According to r2SCAN+U, MnVF4 (space group P2) has a maximum local magnetic moment of 4.26 Bohr magnetons, a saturation magnetisation μ_0M_s of 0.00 T and an energy by which FM order is favored over the best competing order of -16.4 meV per magnetic atom. According to r2SCAN+U, Ni5HfO4(BO3)2 (space group Pnma) (remark: the magnetic order is undecided) has a maximum local magnetic moment of 1.69 Bohr magnetons. According to DFT (PBE), MnIrSi (space group Pnma) has a maximum local magnetic moment of 3.42 Bohr magnetons, a saturation magnetisation μ_0M_s of 0.00 T, an absolute spin polarisation at the Fermi level of 0.0 % and an energy by which FM order is favored over the best competing order of -30 meV per magnetic atom. Measurements on it find an ordered moment of 3.8 μB (for Mn, non-collinear cycloidal magnetic structure, neutron scattering). At the r2SCAN meta-GGA level, Ba2Mn2SnAs4 (space group Pm) shows a maximum local magnetic moment of 4.04 Bohr magnetons, a saturation magnetisation μ_0M_s of 0.00 T, an absolute spin polarisation at the Fermi level of 81 % and an energy by which FM order is favored over the best competing order of -173 meV per magnetic atom. According to r2SCAN meta-GGA, GdCo3B (space group Pm-3m) has a maximum local magnetic moment of 7.13 Bohr magnetons, a saturation magnetisation μ_0M_s of 1.10 T, an absolute spin polarisation at the Fermi level of 46 % and an energy by which FM order is favored over the best competing order of -25 meV per magnetic atom. At the DFT (PBE) level, CeSF (cerium fluorosulfide) (space group P4/nmm) shows a maximum local magnetic moment of 0.90 Bohr magnetons, a saturation magnetisation μ_0M_s of 0.00 T, an absolute spin polarisation at the Fermi level of 0.0 % and an energy by which FM order is favored over the best competing order of 0.0 meV per magnetic atom. According to r2SCAN+rVV10, Tl2NiF4 (space group I4/mmm) has a maximum local magnetic moment of 1.68 Bohr magnetons, a saturation magnetisation μ_0M_s of 0.00 T and an energy by which FM order is favored over the best competing order of -77 meV per magnetic atom. According to r2SCAN meta-GGA, Gd2Ir3Si5 (space group Ibam) has a maximum local magnetic moment of 7.05 Bohr magnetons, a saturation magnetisation μ_0M_s of 0.00 T, an absolute spin polarisation at the Fermi level of 0.0 % and an energy by which FM order is favored over the best competing order of -6 meV per magnetic atom. According to r2SCAN meta-GGA, GdIr2 (space group Fd-3m) has a maximum local magnetic moment of 7.11 Bohr magnetons, a saturation magnetisation μ_0M_s of 1.52 T, an absolute spin polarisation at the Fermi level of 14 % and an energy by which FM order is favored over the best competing order of 18 meV per magnetic atom. In experiments on GdIr2 (Fd-3m), the saturation moment per atom is 2.3 μB (MgCu2 type, 0 K). At the r2SCAN+U level, FeNbO4 (ferric niobate) (space group I41md) shows a maximum local magnetic moment of 4.00 Bohr magnetons, a saturation magnetisation μ_0M_s of 0.00 T and an energy by which FM order is favored over the best competing order of -79.3 meV per magnetic atom. According to r2SCAN+rVV10, SrCrSi2O6 (space group P-1) has a maximum local magnetic moment of 2.77 Bohr magnetons, a saturation magnetisation μ_0M_s of 0.00 T and an energy by which FM order is favored over the best competing order of -251 meV per magnetic atom. At the r2SCAN meta-GGA level, Fe5Zn2P (space group I4/mcm) shows a maximum local magnetic moment of 2.76 Bohr magnetons, a saturation magnetisation μ_0M_s of 1.55 T, an absolute spin polarisation at the Fermi level of 26 % and an energy by which FM order is favored over the best competing order of 55 meV per magnetic atom. According to r2SCAN+U, AlCrF5 (space group P-1) has a maximum local magnetic moment of 2.94 Bohr magnetons and a saturation magnetisation μ_0M_s of 0.00 T. According to DFT (PBE), CaUN2 (space group I41/amd) has a maximum local magnetic moment of 1.31 Bohr magnetons, a saturation magnetisation μ_0M_s of 0.37 T, an absolute spin polarisation at the Fermi level of 79 % and an energy by which FM order is favored over the best competing order of 48 meV per magnetic atom. At the r2SCAN meta-GGA level, GdPd5Cd4 (space group P4/m) shows a maximum local magnetic moment of 7.05 Bohr magnetons, a saturation magnetisation μ_0M_s of 0.47 T, an absolute spin polarisation at the Fermi level of 8 % and an energy by which FM order is favored over the best competing order of 0.0 meV per magnetic atom. According to DFT (PBE), rutile VO2 (space group P42/mnm) has a maximum local magnetic moment of 0.83 Bohr magnetons, a saturation magnetisation μ_0M_s of 0.39 T, an absolute spin polarisation at the Fermi level of 100 % and an energy by which FM order is favored over the best competing order of 18 meV per magnetic atom. According to r2SCAN+U, Mg2FeRuO6 (space group R32) has a maximum local magnetic moment of 3.90 Bohr magnetons, a saturation magnetisation μ_0M_s of 0.00 T and an energy by which FM order is favored over the best competing order of -176 meV per magnetic atom. At the r2SCAN meta-GGA level, FeAu(CO3)2 (space group P-1) shows a maximum local magnetic moment of 3.90 Bohr magnetons, a saturation magnetisation μ_0M_s of 0.00 T and an energy by which FM order is favored over the best competing order of -33 meV per magnetic atom. According to r2SCAN meta-GGA, Cr3Mn5As8 (space group C2/m) has a maximum local magnetic moment of 3.79 Bohr magnetons, a saturation magnetisation μ_0M_s of 1.16 T, an absolute spin polarisation at the Fermi level of 19 % and an energy by which FM order is favored over the best competing order of 23 meV per magnetic atom. At the r2SCAN+U level, Li2FeF4 (space group I4/mmm) shows a maximum local magnetic moment of 3.45 Bohr magnetons, a saturation magnetisation μ_0M_s of 0.00 T and an energy by which FM order is favored over the best competing order of -33 meV per magnetic atom. At the r2SCAN+rVV10 level, LiU3Sb5 (space group P63/mcm) shows a maximum local magnetic moment of 2.39 Bohr magnetons, a saturation magnetisation μ_0M_s of 0.12 T, an absolute spin polarisation at the Fermi level of 17 % and an energy by which FM order is favored over the best competing order of -9 meV per magnetic atom. At the r2SCAN+U level, MgFeMo2O8 (space group P2) shows a maximum local magnetic moment of 3.46 Bohr magnetons, a saturation magnetisation μ_0M_s of 0.00 T and an energy by which FM order is favored over the best competing order of -2 meV per magnetic atom. According to DFT (PBE), Mn3Al (space group Pm-3n) has a maximum local magnetic moment of 1.24 Bohr magnetons, a saturation magnetisation μ_0M_s of 0.00 T, an absolute spin polarisation at the Fermi level of 0.0 % and an energy by which FM order is favored over the best competing order of -26 meV per magnetic atom. At the DFT (PBE) level, MnRu (space group P63/mmc) shows a maximum local magnetic moment of 2.36 Bohr magnetons, a saturation magnetisation μ_0M_s of 0.00 T, an absolute spin polarisation at the Fermi level of 0.0 % and an energy by which FM order is favored over the best competing order of -146 meV per magnetic atom.